ScAuIn (No. 194), (10-10)-oriented surface, 12.4 Å film by GGA-PBEsol => surface energy 1.41 J/m2
Cs2TcBr4I2 (I4/mmm), (100) surface, 3.9 Å film by HSE => theoretical band gap 0.00 eV
Zr5Ge4 (P63/mcm), Ta substituting for Zr (7-fold site), 1 in 20 by r²SCAN => lattice constant a 8.302 Å, lattice constant c 5.698 Å, mean distance from the doped site to its 7 nearest neighbours 2.803 Å, change in volume per atom -0.924 %
Hf6FeAs2 (P-62m) by PET-OMat-S (machine-learned potential) => volume 18.8 Å³/atom
TiTa8 (I4/mmm) by EAM (force field) (remark: without LO-TO splitting) => top optical phonon 221 cm-1
CoNiAl (No. 109), Ge-for-Al substitution (next to 2 Al, 6 Co and 4 Ni), 25% Ge by GGA-PBEsol => density of states within about 0.4 eV of the Fermi level 1.113 states/eV per atom, spin polarisation near the Fermi level -37.10 %, largest spin moment on one atom 1.010 μB
A15 Ta3Au (Pm-3n), Pt substituting for Au, 1 in 8 by AM05 (remark: doubtful: it includes the strain energy of another functional's geometry) => substitution energy -1.42 eV
Mg3Cd2HgTe6 (No. 8) by evGW0@r2SCAN => theoretical band gap 2.11 eV
Y2Ni4Ga3Si (No. 115), neutral Ni vacancy defect (site 2 of 3), 30-atom cell, from the pure elements by GGA-PBEsol => defect formation energy 1.00 eV
Al3B3P4As2 (No. 8), Ga-for-B substitution (next to 1 As and 3 P), 1 in 6 by HSE => substitution energy -1.32 eV
La2CoRhO6 (No. 148) by r2SCAN+rVV10 (remark: doubtful: it includes the strain energy of another functional's geometry) => energy of formation -2.51 eV/atom
Ba5CaMg4 (No. 123), (1 0 1)-oriented surface, 8.4 Å film by HSE (remark: doubtful: it includes the strain energy of another functional's geometry) => surface energy 0.46 J/m2
UPS (No. 129), (1 0 0)-oriented surface, 3.7 Å film by PBEsol+D4 (remark: doubtful: it includes the strain energy of another functional's geometry) => surface energy 1.53 J/m2
YB4 (P4/mbm), Sr substituting for Y, 1 in 8 by optB86b-vdW => density of states within about 0.4 eV of the Fermi level 0.126 states/eV per atom
HfTa2MoC4 (No. 119), neutral Hf vacancy defect, 32-atom cell, from the pure elements by GGA-PBEsol => defect formation energy 5.05 eV
In4GaAl3N8 (Pm), Sc substituting for In (site 2 of 4), 1 in 8 by optPBE-vdW (remark: doubtful: it includes the strain energy of another functional's geometry) => substitution energy -3.63 eV
MnCoGe (No. 189) by r²SCAN (remark: doubtful: it relaxed to a cell whose proportions differ from the given one's by over 8%) => density of states within about 0.2 eV of the Fermi level 0.260 states/eV per atom, spin polarisation near the Fermi level 38.72 %, shear modulus (Hill average) 57.57 GPa, Young's modulus (Hill average) 151.8 GPa, elastic constant C11 228.0 GPa, elastic constant C12 92.60 GPa
PbSi2Ge2O9 (Ama2) by r2SCAN0 (remark: doubtful: it includes the strain energy of another functional's geometry) => energy of mixing from PbSi4O9 and PbGe4O9 in the P-6c2 structure 26.45 meV/atom
BaAg2BSe4 (I-42m), (100) surface, 13.6 Å film by HISS => theoretical band gap 0.00 eV
Ti5Se4 (I4/m) by v2-sregTM => density of states within about 0.4 eV of the Fermi level 0.773 states/eV per atom
BaScSn (No. 129) by r2SCAN+rVV10 => volume 33.6 Å³/atom
In2Ga2S3Se (R3m), neutral In vacancy (site 2 of 2), 32-atom cell, from the pure elements by r2SCAN+D3(BJ) => defect formation energy 3.09 eV
CuCNS (P63mc), Pb substituting for Cu, 1 in 8 by r2SCAN+rVV10 => net spin moment of the cell 1 μB, largest spin moment on one atom 0.171 μB
Sn4Ge4SeTe7 (No. 1), neutral Sn antisite on the Te site (site 6 of 7), 32-atom cell, from the pure elements by LAK (remark: doubtful: it includes the strain energy of another functional's geometry) => defect formation energy 1.34 eV